formula; space group; case; theory; result
MnFe5CoNi5; P4mm; Cu substituting for Ni (site 2 of 5), 20% Cu; PBEsol+DMFT; "largest lasting moment of a d shell in the paramagnet 2.080 μB; largest instantaneous moment of a d shell 2.495 μB"
CoFe intermetallic; P6̄m2, #187; -; PBEsol+DMFT; "largest lasting moment of a d shell in the paramagnet 0.663 μB; largest instantaneous moment of a d shell 1.943 μB; mass enhancement of the quasiparticles 1.743"
Sc₃CoCu₂ intermetallic; P4/mmm, #123; (110) slab, 8.9 Å film; PBEsol+DMFT; "largest lasting moment of a d shell in the paramagnet 0.236 μB; largest instantaneous moment of a d shell 1.431 μB; mass enhancement of the quasiparticles 1.108"
Sc₂NiAl₈ intermetallic; P4/mmm, #123; titanium dopant on a scandium site, 1 in 8; PBEsol+DMFT; "largest lasting moment of a d shell in the paramagnet 0.123 μB; largest instantaneous moment of a d shell 1.657 μB"